First-principles data

4H-SiC (#186), defect pair of an interstitial N atom and an interstitial O atom, 4H polytype, charge 0, spin 1/2, about Cs symmetry, nucleus: Si with 4 C at 1.84 to 1.89 Å, 2.67 Å from the atom with the most spin, mean of 2 alike
functional: DD-PBE0 on HSE06 geometries
remark: this charge is never the stable one
∫(ρ↑ − ρ↓) dV over the atom's Voronoi cell: 0.067 electrons

β-Si3N4 (#176), defect pair of B substituting for Si and C substituting for N, charge +1, spin 1/2, on the N site with 3 Si at a mean 1.73 Å, about C1 symmetry, nucleus: Si with 4 N at 1.70 to 1.91 Å, 2.71 Å from the atom with the most spin
functional: r2SCAN on HSE06 geometries
∫(ρ↑ − ρ↓) dV over the atom's Voronoi cell: 0.011 electrons